Simulation summary

According to r2SCAN, Co$_{5}$Ru [#38] has a maximum magnetic moment on an individual atom of 1.99 μ_B, a magnetic polarization J of 1.62 T, an abs((N_↑ − N_↓)/(N_↑ + N_↓)) at E$_{F}$ of 48 % and a FM stabilisation energy against the most favourable competing order of 14 meV per magnetic atom. According to r2SCAN, Fe$_{3}$Zn [#65] (remark: the magnetic order is undecided) has a maximum magnetic moment on an individual atom of 2.82 μ_B, a magnetic polarization J of 0.00 T, an abs((N_↑ − N_↓)/(N_↑ + N_↓)) at E$_{F}$ of 0.00 % and a FM stabilisation energy against the most favourable competing order of -2 meV per magnetic atom. According to r2SCAN+U, NaMn$_{3}$(CO$_{3}$)$_{4}$ [#5] has a maximum magnetic moment on an individual atom of 4.05 μ_B, a magnetic polarization J of 0.76 T, an abs((N_↑ − N_↓)/(N_↑ + N_↓)) at E$_{F}$ of 100 % and a FM stabilisation energy against the most favourable competing order of 7 meV per magnetic atom. According to r2SCAN, Ta6Co7 [R-3m] has a maximum magnetic moment on an individual atom of 1.69 μ_B, a magnetic polarization J of 0.00 T, an abs((N_↑ − N_↓)/(N_↑ + N_↓)) at E$_{F}$ of 0.00 % and a FM stabilisation energy against the most favourable competing order of -14 meV per magnetic atom. According to r2SCAN, EuB$_{2}$S$_{4}$ [#14] has a maximum magnetic moment on an individual atom of 6.87 μ_B, a magnetic polarization J of 0.63 T and a FM stabilisation energy against the most favourable competing order of 1 meV per magnetic atom. According to r2SCAN, Ba$_{3}$RhO$_{5}$ [#71] (remark: the magnetic order is undecided) has a maximum magnetic moment on an individual atom of 0.51 μ_B, a magnetic polarization J of 0.08 T, an abs((N_↑ − N_↓)/(N_↑ + N_↓)) at E$_{F}$ of 100 % and a FM stabilisation energy against the most favourable competing order of 0.0 meV per magnetic atom. According to r2SCAN, Sc$_{6}$SeS$_{3}$ [#11] (remark: the magnetic order is undecided) has a maximum magnetic moment on an individual atom of 0.14 μ_B, a magnetic polarization J of 0.04 T and an abs((N_↑ − N_↓)/(N_↑ + N_↓)) at E$_{F}$ of 15 %. According to r2SCAN, Gd$_{4}$Mo$_{4}$O$_{11}$ [#55] (remark: the magnetic order is undecided) has a maximum magnetic moment on an individual atom of 6.85 μ_B, a magnetic polarization J of 0.00 T and a FM stabilisation energy against the most favourable competing order of -4 meV per magnetic atom.